First-principles data

PtIr2NiSi4 [Pm] | PET-OMat-S (machine-learned potential) | minimum optical phonon frequency ω_min at the Γ point (imaginary modes negative): 74.76 cm^-1
SnZn4O5 [R3m] | SevenNet-0 (machine-learned potential) | minimum optical phonon frequency ω_min at the Γ point (imaginary modes negative): 17.80 cm^-1